Ta5N3 (C2/c) | r2SCAN | formation enthalpy: -1.04 eV/atom
Sr3CuNbN4 (P-1), no spin | r2SCAN | mass density: 4.63 g cm⁻³ | cohesive energy per atom: 4.84 eV/atom
WCuSi2 (C2/m) | r2SCAN | mass density: 9.65 g cm⁻³ | energy relative to competing phases: 187 meV atom⁻¹ | cohesive energy per atom: 5.35 eV/atom | electronic density of states at the Fermi level N(E_F): 0.40 per eV per atom
Cr2GeO5 (P41, no. 76) | r2SCAN+U | largest atomic magnetic moment: 2.34 Bohr magnetons | saturation magnetization: 0.00 T | energy advantage of parallel spin alignment over the best alternative arrangement: -54 meV per magnetic atom
Na2SiH6 (P-3m1), (10-12) surface | r2SCAN | E_surf: 0.24 J m-2
YAl(BO3)2 (R-3, no. 148) | AFQMC on cohesion (against r2SCAN) | change in cohesive energy on going from DFT to auxiliary-field QMC: -0.01 eV/atom
MgThN2 (Pnma, no. 62) | r2SCAN | net spin moment: 0.00 Bohr magnetons per atom
Na4CuO3 (Immm, no. 71) | HSE06 | net spin moment: 0.00 Bohr magnetons per atom
HgSc5Cr5F30 (Amm2, no. 38) | r2SCAN+U | mass density: 3.36 g cm⁻³ | energy relative to competing phases: 44 meV atom⁻¹
Be6P3N (P-1, no. 2) | r2SCAN | computed band-gap energy: 1.19 eV
KTcO(AsO4) (C2/c, no. 15) | r2SCAN | largest atomic magnetic moment: 1.37 Bohr magnetons | saturation magnetization: 0.00 T | energy advantage of parallel spin alignment over the best alternative arrangement: -295 meV per magnetic atom
Ga2RuOS2 (P21, no. 4) | r2SCAN+rVV10 | mass density: 5.23 g cm⁻³ | energy relative to competing phases: 207 meV atom⁻¹ | cohesive energy per atom: 4.51 eV/atom